Cr₂UO₆ [No. 162] by r2SCAN+U => calculated Eg^dir 1.46 eV
Zn4Se3S [R3m] by r2SCAN+rVV10 => average volume per atom 21.6 Å^3/atom
α-strontium metasilicate, Clᵢ by r2SCAN, against HSE06's band edges => donor ionization energy ΔED from the conduction band edge 5.27 eV, acceptor ionization energy 1.73 eV, distance of the deepest charge transition level from the closer band edge 1.73 eV
Rb₁₆K₇TlRh₈Cl₄₈ [No. 164] by HSEsol => magnetic moment per atom 0.00 Bohr magnetons per atom
ZnBeTe₂ [No. 122] by G0W0 with spin-orbit coupling => calculated energy band gap 2.89 eV
MgGaO(BO₃) [No. 62], (210) surface plane by r2SCAN => surface energy σ 0.87 J/m²
Sc₃Zr₂N₄ [No. 166] by r2SCAN => crystal elongation from the Wulff construction 1, degree of flatness of the equilibrium particle shape 1.18, fractional area of the dominant set of symmetry-equivalent faces on the Wulff polyhedron 76 %, average surface energy of the equilibrium crystal shape 1.47 J/m², nanoparticle formation energy (size 5 nm) -1.695 eV atom⁻¹
Ir3Si2 [P-3m1], (10-11) surface by r2SCAN => work function 5.09 eV
InSiAs [No. 44], Hᵢ by the study of a defect (r2SCAN+rVV10, against HSE06's band edges) => defect formation energy (DFE) with EF at the center of the band gap, under defect-favoring growth conditions 1.59 eV
K2ZnTe2 [Ibam], (110) surface by r2SCAN+rVV10 => surface energy σ 0.29 J/m²
ErBi₁₅Nb₁₆O₆₄ [No. 1] by r2SCAN => E_f -2.37 eV atom⁻¹
Cs₂₄Cr₇O₂₄(AsO₄) [No. 1] by r2SCAN => average volume per atom 23.6 Å^3/atom
Ni₈Si (211) surface [No. 139] by PBEsol => work function 4.70 eV
Pt3Bi4Te2 [C2/m] by r2SCAN+D4 => magnetic moment per atom 0.00 Bohr magnetons per atom
2H-silver gallium oxide by HSE06 => calculated energy band gap 2.09 eV [expt.: AgGaO2 (α, delafossite, R-3m): band gap = 2.38 eV]
Ba₉Sc₂Si₆O₂₄ [No. 148] by r2SCAN => magnetic moment per atom 0.00 Bohr magnetons per atom
MnCo₈ [No. 139], face: (0 0 1) by r2SCAN => average surface energy of the equilibrium crystal shape 2.44 J/m², fractional area of the dominant set of symmetry-equivalent faces on the Wulff polyhedron 33 %, degree of flatness of the equilibrium particle shape 1, crystal elongation from the Wulff construction 1.012, degree of sphericity of the equilibrium crystal habit 0.96, nanoparticle formation energy (size 5 nm) 0.205 eV atom⁻¹
hexagonal cobalt(II) oxide by HSE06 => maximum magnetic moment on an individual atom 2.48 Bohr magnetons, magnetisation μ0M 0.00 T, ferromagnetic stabilization energy relative to the lowest competing magnetic order -55 meV per magnetic atom [expt.: CoO (Fm-3m): ordered moment = 3.8 μB (for Co, bulk)]
ZrTa₃C₄ [No. 221], neutral Vac_C by r2SCAN => change in total cell magnetization due to one vacancy 0.00 Bohr magnetons
BaPdTl₃ (112) surface [No. 107] by r2SCAN (remark: on the Pd side of (112), next to Pd) => ΔE‡_diss(H₂*, r²SCAN) 0.40 eV, r2SCAN E_act for surface dissociation of H₂ (gas-phase initial state) 0.324 eV, r2SCAN TS energy for H₂ dissociation relative to the gas-phase molecule and clean surface 0.32 eV
Pt₅InSi [No. 123] by r2SCAN => magnetic moment per atom 0.00 Bohr magnetons per atom
(NH4)8Ge(TeBr6)3Br6 [Pm-3m] by HSE06+D3 => average volume per atom 17.0 Å^3/atom
NaSbSe₂ [No. 166] by r2SCAN => shear modulus G 25 GPa, elastic modulus 62 GPa
Bi₅Se₅S₂ [No. 12] by r2SCAN => shear modulus G 14 GPa, elastic modulus 37 GPa